Computed values

According to r²SCAN, a neutral B interstitial in CoFe (P4mm) (32-atom cell) has a DOS within ~0.4 eV of E_F of 0.467 states/eV per atom, a spin polarisation in the vicinity of the Fermi level of -45.34 %, a total magnetization of the cell of 73.84 μB and a largest single-site spin moment (m_max) of 3.046 μB.

According to GGA-PBEsol, a neutral Sn vacancy defect in SnCoLa5 (P4/mmm) (28-atom cell) has a DOS within ~0.4 eV of E_F of 1.244 states/eV per atom.

According to r²SCAN, a neutral Mg-on-Al antisite (4-fold site) in Al3MgSr (I-4m2) (45-atom cell) has a DOS within ~0.4 eV of E_F of 0.289 states/eV per atom.

At the r2SCAN+rVV10 level, Mn substituting for Ni (site 4 of 5) in Co2Pd7Ni5 (P3m1) (20% Mn) shows a DOS within ~0.4 eV of E_F of 0.974 states/eV per atom, a spin polarisation in the vicinity of the Fermi level of -62.60 %, a total magnetization of the cell of 13.4 μB and a largest single-site spin moment (m_max) of 3.871 μB.

According to GGA-PBEsol, WMo3P6Sb2 (Cm) has a DOS within ~0.4 eV of E_F of 0.222 states/eV per atom, a Hill shear modulus of 112.3 GPa, a Young's modulus E in the Hill approximation of 276.0 GPa, a maximum zone-centre vibrational frequency of the computational cell of 458.1 cm-1, a Hill-averaged Poisson ratio of 0.229 and a polycrystalline longitudinal sound velocity of 6.403 km s⁻¹.

At the vdW-DF3-opt1 level, Ir2InGa (P4/mmm) shows a DOS within ~0.4 eV of E_F of 0.337 states/eV per atom.

According to rev-vdW-DF2, Pd5YMg2 (I4/mmm) has a DOS within ~0.4 eV of E_F of 0.337 states/eV per atom.

At the GGA-PBEsol level, a Sn atom occupying an In lattice site in In2Ni4Sr (I4/mcm) (1 in 8) shows a DOS within ~0.4 eV of E_F of 0.898 states/eV per atom.

According to LDA, Ga substituting for Ti in TiCu2Al (Fm-3m) (1 in 8) has a DOS within ~0.4 eV of E_F of 0.423 states/eV per atom.

At the GGA-PBEsol level, a neutral Pd vacancy defect (site 3 of 4) in BiPd8Pt2 (P-1) (33-atom cell) shows a DOS within ~0.4 eV of E_F of 1.191 states/eV per atom.

At the GGA-PBEsol level, a Ti atom occupying a vanadium lattice site in VZr3N4 (R-3m) (1 in 4) shows a DOS within ~0.4 eV of E_F of 0.436 states/eV per atom and a spin polarisation in the vicinity of the Fermi level of 5.33 %.

At the SOGGA level, a Ga atom occupying a Ge lattice site (site 3 of 3) in AgPt3La2Ge4 (C222) (1 in 12) shows a DOS within ~0.4 eV of E_F of 0.483 states/eV per atom.